First-principles data

Q: What does r²SCAN give for HfZrO4 (I-4m2) (+0.75% biaxial strain in the (001) plane)?
A: The lattice strain perpendicular to the (001) planes is -0.912 %.

Task: estimate the vdW-DF3-opt2 result for Ta2Pt3 (I4/mmm).
Answer: ΔH_f -0.63 eV/atom

Task: estimate the GGA-PBEsol result for Ta₅Pt (Cmmm, no. 65) (remark: without LO-TO splitting).
Answer: highest optical phonon frequency at Γ 188 cm^-1

Q: What does HSE give for Zr₄GeSi (I422, no. 97) (remark: without LO-TO splitting)?
A: The highest optical phonon frequency at Γ is 325 cm^-1.